First-principles data

With PBEsol+DMFT, we obtain for the (001) surface of Cu4MnTe4 in I-42m (17.7 Å film) a theoretical band gap of 0.00 eV.
With r²SCAN+SOC, we obtain for Pb substituting for In in BaMgAg2In2 in P-3m1 (25% Pb) a DOS near E_F (about ±0.4 eV) of 0.444 states/eV per atom.
Calculations on Ge on the Pb site in OPb₂Ti₆ in P3̄m1, #164 (sublattice concentration 1/6) with r2SCAN meta-GGA yield a substitutional energy of -0.98 eV.
Calculations on Lu on the Ca site (site 2 of 3) in Ca₃Gd₄O₉ in R3, #146 (sublattice concentration 1/6) with MVS (remark: doubtful) yield a total magnetic moment per cell of 55.25 μB and a maximum site-projected spin moment of 6.742 μB.
Calculations on a (110) slab of Ni₄Rh in I4/mmm, #139 (5.4 Å slab) with HSE12s (remark: doubtful: the run may have ended in a false, metastable or unconverged electronic or spin state) yield a DOS near E_F (about ±0.2 eV) of 0.267 states/eV per atom, a spin polarisation near the Fermi level of -5.96 % and a maximum site-projected spin moment of 1.585 μB.
With r²SCAN+SOC, we obtain for the (110) surface of MoPt2 in Immm (11.3 Å film) a work function φ of 5.29 eV.
Calculations on Se substituting for Al in ScAlO3 perovskite in Pnma (1 in 8) with DD-PBE0 yield a theoretical largest E_g near the Fermi energy of 2.519 eV, a theoretical energy gap between occupied and unoccupied states of 2.519 eV, a total magnetic moment per cell of 1 μB and a maximum site-projected spin moment of 0.317 μB.
With r2SCAN meta-GGA, we obtain for a neutral Mg vacancy (site 1 of 3) in Mg3Cd2HgS6 in Cm (36-atom cell) a total magnetic moment per cell of 1.974 μB and a maximum site-projected spin moment of 0.267 μB.